SrSc2(SeO3)4 [P-1], Cl-on-O substitution (Cl_O), on the 2i (0.15, 0.65, 0.9) site; r2SCAN with HSE06 band edges; emission FWHM at 300 K for electron capture in charge state +1: 0.78 eV
K2ZrSi3O9 [P63/m], Nb on Zr's site; r2SCAN with HSE06 band edges; photoluminescence linewidth at 300 K for recombination of a valence-band hole with the defect in charge state 0: 0.81 eV
KNaLaNbO5 [P4/nmm], W on Nb's site; r2SCAN with HSE06 band edges; photoluminescence linewidth at 300 K for recombination of a valence-band hole with the defect in charge state 0: 0.72 eV
ordered Hf0.5Zr0.5O2 [P2_1], vacancy on the Zr sublattice (V_Zr); r2SCAN with HSE06 band edges; emission FWHM at 300 K for electron capture in charge state -3: 0.77 eV
strontianite (SrCO3) [Pnma], S-on-O substitution (S_O), 4c lattice site at (0.1, 0.25, 0.59) in reduced coordinates; r2SCAN with HSE06 band edges (remark: further charges may be stable); emission FWHM at 300 K for electron capture in charge state +1: 0.69 eV
Bi2O2(SO4) [C2/c], C-on-O substitution (C_O), 8f (0.09, 0.36, 0.78); r2SCAN with HSE06 band edges (remark: further charges may be stable); emission FWHM at 300 K for electron capture in charge state -1: 0.65 eV
zincblende InP, P antisite on the In site (P_In); HSE; photoluminescence linewidth at 300 K for recombination of a valence-band hole with the defect in charge state +1: 0.32 eV
BaV2TeO8 [P2_1/c], vanadium antisite on the Te site; r2SCAN with HSE06 band edges; emission FWHM at 300 K for electron capture in charge state +1: 0.61 eV